When Nb10 Ta1 [C2/m, no. 12] is calculated with r2SCAN+SOC, the density of states within about 0.4 eV of the Fermi energy is 1.361 states/eV per atom. We ran PBEsol on Al substituting for Ga in In3GaBi4 [P-43m] (1 in 4) and found that its density of states within about 0.4 eV of the Fermi energy is 0.483 states/eV per atom. We ran r2SCAN+SOC on a Ni_Al center (next to 6 Al and 6 Zn) in Al3 Zn2 [P-3m1, no. 164] (1 in 21) and found that its density of states within about 0.4 eV of the Fermi energy is 0.382 states/eV per atom. When a neutral O_i center in Ba1 La2 Mg3 [P4/mmm, no. 123] (24-atom cell) is calculated with MS-PBEl, the density of states within about 0.4 eV of the Fermi energy is 0.949 states/eV per atom. We ran r2SCAN+D3(BJ) on a Mg_Nb center in 1T-NbS2 (11.1% Mg) and found that its density of states within about 0.4 eV of the Fermi energy is 0.420 states/eV per atom. We ran HSE06 on a neutral Ta_Mo center (next to 8 Mo) in Mo3 Ta1 [P4/mmm, no. 123] (32-atom cell) and found that its density of states within about 0.4 eV of the Fermi energy is 0.408 states/eV per atom. When In4GaTe3Se2 [Cm] is calculated with PBEsol, the density of states within about 0.4 eV of the Fermi energy is 0.423 states/eV per atom. When a neutral Zn vacancy in SrAuZn2Ga [I4mm] (25-atom cell) is calculated with r2SCAN, the density of states within about 0.4 eV of the Fermi energy is 0.450 states/eV per atom. When Sn2Pt3S2Se8 [P3m1] is calculated with r2SCAN+D3(BJ), the density of states within about 0.4 eV of the Fermi energy is 0.115 states/eV per atom. When Cd substituting for Mg (14-fold site) in Mg8YZn4 [I4/mmm] (1 in 32) is calculated with HSE12s, the density of states within about 0.4 eV of the Fermi energy is 0.307 states/eV per atom. When a Sn_Al center in Al1 Pd9 Ti2 [P4/mmm, no. 123] (1 in 4) is calculated with r2SCAN, the density of states within about 0.4 eV of the Fermi energy is 0.387 states/eV per atom. When B1 Ca1 Pd1 Pt3 [P6/mmm, no. 191] is calculated with optB88-vdW, the density of states within about 0.4 eV of the Fermi energy is 0.444 states/eV per atom. We ran rev-vdW-DF2 on Nb substituting for Sc in Sc2MoAl3 [R-3m] (1 in 16) and found that its density of states within about 0.4 eV of the Fermi energy is 0.743 states/eV per atom. We ran HSE06 on Sc3Co2In4 [P-6] and found that its density of states within about 0.4 eV of the Fermi energy is 0.291 states/eV per atom, its spin polarisation of the electronic states near the Fermi level is 4.92 % and its maximum local spin moment is 1.345 μB. When Sn substituting for In in CsCl-type RhIn [Pm-3m] (1 in 16) is calculated with PBEsol, the density of states within about 0.4 eV of the Fermi energy is 0.536 states/eV per atom. When a neutral V_Al center in Al1 Fe1 Mn2 [F-43m, no. 216] (32-atom cell) is calculated with r2SCAN, the density of states within about 0.4 eV of the Fermi energy is 0.865 states/eV per atom and the spin polarisation of the electronic states near the Fermi level is -48.20 %.